First-principles data

Formula  Space group  Case  Functional  Remark  Result
Mg₆CoGe₂H₆  Immm  -  DFT-r2SCAN  -  ρ 3.09 g/cm^3; E_coh per atom 2.74 eV atom⁻¹; Fermi-level density of states 0.104 per eV per atom
SbSeI  P3m1  -  DFT-r2SCAN  -  high-frequency dielectric constant 10.12; lowest zone-centre optical mode frequency 64 cm^-1; highest Γ-point phonon frequency including LO–TO splitting 199 cm^-1; mean infrared-active phonon frequency 69 cm^-1
ScCuAsBr  P-3m1  -  DFT-r2SCAN  -  static dielectric constant ε_0 16
MgHSCl  Pmn2₁  -  time-dependent LDA  -  energy of the dominant peak in the electron energy-loss spectrum from time-dependent DFT 19.2 eV
TlMnCrCl₆  F4̄3m  transition: Curie  r2SCAN+U+rVV10 fit to orders, Monte Carlo  -  T_C (energy-mapping method) 189 K
Sc₃CdC  Pm3̄m  -  DFT-PBEsol  the magnetic order is undecided  maximum magnetic moment on an individual atom 0.09 μ_B; J_s 0.10 T; abs(P(E_F)) 41 %; magnetic energy difference ΔE = E_other − E_FM (lowest-energy other order) 4 meV per magnetic atom
SO₃  P2₁/c  -  DFT-r2SCAN  -  average screening-induced shift of the oxygen 1s level 2.99 eV
K₂BeVF₆  Fm3̄m  -  r2SCAN+U  the magnetic order is undecided  maximum magnetic moment on an individual atom 2.28 μ_B; J_s 0.30 T; magnetic energy difference ΔE = E_other − E_FM (lowest-energy other order) 0.0 meV per magnetic atom